Q: What does LDA give for the (10-11) face of AlB2-type titanium diboride (P6/mmm, No. 191) (6.1 Å thick)?
A: The work function is 4.80 eV.
In the lab, TiB2 (P6/mmm) shows a work function of 4.1 eV (298 K).

Task: estimate the r2SCAN+D3(BJ)-ATM+SOC result for the (110) face of InAgAu2Y3Mg2 (Amm2, No. 38) (3.8 Å thick).
Answer: work function 3.25 eV

Task: estimate the r2SCAN+rVV10 result for the (010) face of Al2CuPd2Y3Mg (Amm2, No. 38) (12.3 Å thick).
Answer: work function 3.01 eV

Q: What does HSE06 give for P substituting for Se in a sheet of SnSe2 (1 in 24)?
A: The work function is 6.50 eV.

Task: estimate the r2SCAN result for the (0001) face of Co3V (P63/mmc, No. 194) (6.0 Å thick) (remark: doubtful).
Answer: work function 4.96 eV

Q: What does HSE06 give for the (10-10) face of PdNbSi (P-62m, No. 189) (9.2 Å thick)?
A: The work function is 4.22 eV.

Task: estimate the PBEsol result for the (10-11) face of GaAg2Ca4 (R-3m, No. 166) (13.1 Å thick).
Answer: work function 2.75 eV

Q: What does PBEsol give for the (110) surface of Co4Ni3 (Immm) (8.0 Å film)?
A: The work function is 5.18 eV.

Task: estimate the SCAN+rVV10 result for the (11-20) face of MoV6 (R-3, No. 148) (16.7 Å thick).
Answer: work function 4.28 eV

Q: What does r2SCAN give for the (0001) face of Cr3N2 (R-3c, No. 167) (7.1 Å thick)?
A: The work function is 5.64 eV.

Q: What does r2SCAN give for a (110)-oriented slab of AuPdYMg (~12 Å thick, outermost Au replaced by Zn)?
A: The work function is 3.39 eV.

Task: estimate the LDA result for the (100) face of NiPtSi (P4/nmm, No. 129) (12.4 Å thick).
Answer: work function 5.19 eV